At the r2SCAN + defect scattering theory level, interstitial O next to a vacancy of Sc in ScAl [Pm-3m] (remark: not checked against measurements; may not be converged with the cell's size) shows a residual resistivity per atomic percent in the dilute limit of 22.4 μΩ cm per at.%.
According to PBEsol + defect scattering theory, interstitial O next to a vacancy of La in Al2La [Fd-3m] (remark: not checked against measurements) has a residual resistivity per atomic percent in the dilute limit of 43.1 μΩ cm per at.%.